r²SCAN+rVV10 with HSE06 band edges run on Ag2Al2TeSe3 in #5, N_Se, 2b (0 0.74 0.5), allowed μ_i giving the lowest defect E_form finished: formation energy with Fermi level in mid gap = 2.21 eV
r²SCAN+rVV10 run on In0.625Mo0.375P in #216, random solid solution (remark: The cell didn't keep the structure that is given, since its atoms lie 0.42 Å (rms) from their sites, so its values are those of a distorted form) finished: mean sizes of spin moments in atomic spheres (Mo) = 0.34 μB
r²SCAN+rVV10 run on AgAlTe1.25S0.75 in #122, random solid solution finished: mixing energy = 36.5 meV/atom, interaction parameter = 0.311 eV per shared site, density = 5.01 g/cm³, volume above Vegard's law = -0.5 %
DFT-r2SCAN run on SrMg9Al2 (110) surface in #141, outermost layer SrMg, subsurface 2 Mg and, on the other side, outermost layer 2 Mg, subsurface 2 Mg and 2 Al finished: mean surface energy = 0.76 J/m², mean tensile surface stress averaged over directions = 0.8 N/m